DFT results

Compound	System	Method	Remark	Smallest-magnitude principal value of the ⁶⁹Ga hyperfine tensor [MHz]	Intermediate-magnitude principal value of the ⁶⁹Ga hyperfine tensor [MHz]	Principal value of A(⁶⁹Ga) with the greatest magnitude [MHz]
GaN	S_N-V_Ga associate, charge -1, spin 1/2, about C1 symmetry, nucleus: Ga with 4 N at 1.94 to 1.95 Å, 4.73 Å from the atom with the most spin	HSE06	the isotropic part lacks core polarization	3.59	3.73	9.61